{"formula": "rock-salt SrTe", "sg": "Fm3̄m", "xc": "r²SCAN with independent particles and HSE06's gap", "electronic contribution to the relative permittivity at the independent-particle level": 5.30, "variation of the optical absorption onset with polarisation [eV]": 0.00, "photovoltaic efficiency limit for an absorber thickness of 500 nm [%]": 1.6, "optical absorption coefficient α at 589 nm [per μm]": 0.00}
{"formula": "Na3NbSeS3", "sg": "R3m", "xc": "hybrid DFT (HSE06)", "theoretical Eg (direct) [eV]": 2.58}